With r2SCAN, we obtain for antimony replacing phosphorus in strontium gold phosphide (SrAuP) in Immm (1/8 substitution) (remark: doubtful) a density of states within about 0.4 eV of the Fermi level of 0.095 states/eV per atom.
With BEEF-vdW, we obtain for Ga3BNAs3 in P1 a density of states within about 0.4 eV of the Fermi level of 0.099 states/eV per atom.
With PBEsol, we obtain for intermetallic ScZn2 in P-62m a density of states within about 0.4 eV of the Fermi level of 0.542 states/eV per atom.
With r2SCAN, we obtain for CeCuOS in P4/nmm a density of states within about 0.4 eV of the Fermi level of 0.695 states/eV per atom, a spin polarisation near the Fermi level of 97.77 % and a largest spin moment on one atom of 0.942 μB.
With r2SCAN+SOC, we obtain for a neutral hydrogen interstitial in intermetallic Nb5Pd2 in I4/mmm (supercell of 35 atoms) a density of states within about 0.4 eV of the Fermi level of 0.833 states/eV per atom.
Calculations on intermetallic V3Cr2 in I4/mmm with HSE06 yield a density of states within about 0.4 eV of the Fermi level of 0.948 states/eV per atom.
With r2SCAN, we obtain for vanadium tin niobium sulfide (VSn2NbS8) in P2/m a density of states within about 0.4 eV of the Fermi level of 0.214 states/eV per atom, a spin polarisation near the Fermi level of 69.83 % and a largest spin moment on one atom of 1.622 μB.
Calculations on intermetallic Ti3Pt in Pm-3n with SCAN yield a density of states within about 0.4 eV of the Fermi level of 1.138 states/eV per atom.
With HSE12s, we obtain for intermetallic Ru3Co in P-6m2 a density of states within about 0.4 eV of the Fermi level of 0.718 states/eV per atom, a spin polarisation near the Fermi level of -14.67 % and a largest spin moment on one atom of 2.503 μB.
With PBEsol, we obtain for bromine replacing boron in AlB2-type zirconium boride (1/16 substitution) a density of states within about 0.4 eV of the Fermi level of 0.297 states/eV per atom.
With BEEF-vdW, we obtain for Ca2HfTaN4 in P2/m a density of states within about 0.4 eV of the Fermi level of 0.206 states/eV per atom.
Calculations on Cd substituting for Al (site 1 of 3) in LaScAl4 in Pmma (1 in 16) with PBEsol yield a density of states within about 0.4 eV of the Fermi level of 0.605 states/eV per atom.